First-principles data

Q: What does Boltzmann equation in r2SCAN give for orthorhombic ZnGeN2 [No. 33]?
A: The share of the lattice thermal conductivity that is tunnelling between modes at 300 K by the Boltzmann equation in r2SCAN is 0.32 %, the ratio of the best direction's lattice thermal conductivity to the worst's at 300 K by the Boltzmann equation in r2SCAN is 1.07, the lattice thermal conductivity in its worst direction at 300 K by the Boltzmann equation in r2SCAN is 61.88 W/(m K), the mean width of the phonons, as a share of their frequency, at 300 K by the Boltzmann equation in r2SCAN is 0.73 % and the mean lattice thermal conductivity in r2SCAN at 300 K is 64.0 W/(m K).

Task: estimate the DFT (PBEsol) result for ZrNbPt6 [No. 123].
Answer: density 17.91 g/cm³, energy above competing phases 94 meV/atom and states at Fermi level 0.72 per eV per atom

Task: estimate the DFT (r2SCAN) result for YMoN2(011) [No. 2].
Answer: surface energy 1.01 J/m²

Q: What does DFT (r2SCAN) give for ScTe2 [No. 12]?
A: The formation energy is -1.16 eV per atom.

Task: estimate the Boltzmann equation in r2SCAN+rVV10, with Ca's mass set to 24.3 result for CaHgCd2Se4 [I-42m] (temperature: 300, mass of: Ca, mass: 24.3).
Answer: mean lattice thermal conductivity at 300 K by the Boltzmann equation in r2SCAN, with one element's mass changed 0.62 W/(m K), lattice thermal conductivity in its best direction at 300 K by the Boltzmann equation in r2SCAN, with one element's mass changed 0.65 W/(m K), lattice thermal conductivity in its worst direction at 300 K by the Boltzmann equation in r2SCAN, with one element's mass changed 0.54 W/(m K), ratio of the best direction's lattice thermal conductivity to the worst's at 300 K by the Boltzmann equation in r2SCAN, with one element's mass changed 1.22, mean lattice thermal conductivity with one isotope of each element at 300 K by the Boltzmann equation in r2SCAN, with one element's mass changed 0.62 W/(m K) and mean width of the phonons, as a share of their frequency, at 300 K by the Boltzmann equation in r2SCAN, with one element's mass changed 4.74 %

Q: What does DFT (r2SCAN) give for ilmenite ZnSnO3?
A: The lattice thermal conductivity along a at 300 K by the Boltzmann equation in r2SCAN is 7.61 W/(m K), the lattice thermal conductivity along b at 300 K by the Boltzmann equation in r2SCAN is 7.61 W/(m K), the lattice thermal conductivity along c at 300 K by the Boltzmann equation in r2SCAN is 5.94 W/(m K), the free path beyond which half of the heat is carried at 300 K by the Boltzmann equation in r2SCAN is 47.2 nm, the mean lattice thermal conductivity with one isotope of each element at 300 K by the Boltzmann equation in r2SCAN is 7.14 W/(m K) and the share of the heat-carrying phonons' scattering that is by four-phonon collisions in r2SCAN at 300 K is 12 %.

Q: What does DD-RSH-CAM give for NaCaBe2(BO3)2F [Cc]?
A: The calculated band gap is 9.73 eV.

Q: What does AMSET without the carriers' screening of phonons (r2SCAN's bands fitted to HSE06's, with spin-orbit coupling) give for MgBe2Te3 [No. 9]?
A: The mobility of holes at 900 K by AMSET is 21 cm²/(V s), the peak power factor with holes at 900 K by AMSET is 15.8 μW/(cm K²), the Seebeck coefficient with 10¹⁹ holes per cm³ at 900 K by AMSET is 427 μV/K, the peak figure of merit with holes at 900 K for an assumed lattice is 0.88, the mobility of holes at 900 K by AMSET along the second-best axis is 20 cm²/(V s) and the rate at which polar phonons scatter holes in the pure crystal at 900 K is 121.3 per ps.

Task: estimate the r2SCAN+rVV10 result for Hf2Ni3 [No. 139].
Answer: calculated band gap 0.00 eV

Q: What does Boltzmann equation in r2SCAN+rVV10 give for TlSeS2 [No. 1]?
A: The mean width of the phonons, as a share of their frequency, at 300 K by the Boltzmann equation in r2SCAN is 15.30 %.

Task: estimate the DD-RSH-CAM with spin-orbit coupling result for rutile GeO2 [P42/mnm].
Answer: calculated excess of the least direct gap over the band gap by DD-RSH-CAM 0.00 eV

Q: What does r2SCANh give for kesterite-type Cu2ZnSiS4?
A: The calculated least direct gap is 2.86 eV, the density is 4.03 g/cm³ and the energy above competing phases is -24 meV/atom.
Measurements on Cu2ZnSiS4 (wurtz-stannite, Pmn21) find a smallest direct gap of 3.48 eV (single crystal, E parallel to c, extrapolated to 0 K, piezoreflectance). Measurements on Cu2ZnSiS4 (α, orthorhombic) find a density of 3.94 g/cm³ (experimental density).

Task: estimate the DFT (r2SCAN) result for HfSe2S [P21/m].
Answer: density 6.60 g/cm³, energy above competing phases 6 meV/atom and cohesive energy 4.85 eV/atom

Task: estimate the r2SCAN, for the best-conducting or the mean polarisation result for Sc2Co3Si5 [No. 15] (remark: above a zero of ε1 at 0.50 eV that is too damped to count).
Answer: energy of the lowest plasmon for the best-conducting or the mean polarisation 19.10 eV

Q: What does r2SCANh, of the electrons alone, at long wavelengths give for La2SnO5 [No. 62]?
A: The birefringence is 0.027 and the refractive index is 1.985.

Q: What does r2SCAN+rVV10 give for MgCdZn2Se4 [I-42m]?
A: The formation energy is -0.94 eV per atom.